DFT results

## trigonal BaCd₂Sb₂ (P3̄m1, no. 164)
r²SCAN results
lattice thermal conductivity in its best direction at 300 K by the Boltzmann equation in r2SCAN: 2.96 W/(m K)

## beta-Ge3N4 (P63/m), temperature: 300
r²SCAN results
lattice thermal conductivity in its best direction at 300 K by the Boltzmann equation in r2SCAN: 104.17 W/(m K)
mean lattice thermal conductivity with one isotope of each element at 300 K by the Boltzmann equation in r2SCAN: 68.95 W/(m K)
share of the heat-carrying phonons' scattering that is by four-phonon collisions at 300 K by the Boltzmann equation in r2SCAN: 5.7 %
free path beyond which half of the heat is carried at 300 K by the Boltzmann equation in r2SCAN: 83.3 nm
lattice thermal conductivity along a at 300 K by the Boltzmann equation in r2SCAN: 37.17 W/(m K)
lattice thermal conductivity along b at 300 K by the Boltzmann equation in r2SCAN: 37.17 W/(m K)